DFT results

When sodium tin nitride (NaSnN) [P6₃mc, hexagonal] is calculated with HSE06 hybrid DFT, the theoretical direct band gap is 2.17 eV.